{"compound": "Mg2ZnTe3", "space_group": "Cc", "system": "temperature: 300, mass of: Zn, mass: 24.3", "method": "Boltzmann equation in the hybrid HSE06, with Zn's mass set to 24.3", "share of the heat-carrying phonons' scattering that is by four-phonon collisions at 300 K by the Boltzmann equation in HSE06, with one element's mass changed [%]": 16.9, "free path beyond which half of the heat is carried at 300 K by the Boltzmann equation in HSE06, with one element's mass changed [nm]": 228.9, "lattice thermal conductivity along a at 300 K by the Boltzmann equation in HSE06, with one element's mass changed [W/(m K)]": 13.65, "lattice thermal conductivity along b at 300 K by the Boltzmann equation in HSE06, with one element's mass changed [W/(m K)]": 11.78, "lattice thermal conductivity along c at 300 K by the Boltzmann equation in HSE06, with one element's mass changed [W/(m K)]": 13.53}
{"compound": "Mg2HgTe3", "space_group": "Cc", "system": "temperature: 300, mass of: Hg, mass: 65.4", "method": "Boltzmann equation in the hybrid HSE06, with Hg's mass set to 65.4", "share of the heat-carrying phonons' scattering that is by four-phonon collisions at 300 K by the Boltzmann equation in HSE06, with one element's mass changed [%]": 26.1, "free path beyond which half of the heat is carried at 300 K by the Boltzmann equation in HSE06, with one element's mass changed [nm]": 216.3, "lattice thermal conductivity along a at 300 K by the Boltzmann equation in HSE06, with one element's mass changed [W/(m K)]": 4.31, "lattice thermal conductivity along b at 300 K by the Boltzmann equation in HSE06, with one element's mass changed [W/(m K)]": 3.99, "lattice thermal conductivity along c at 300 K by the Boltzmann equation in HSE06, with one element's mass changed [W/(m K)]": 4.41}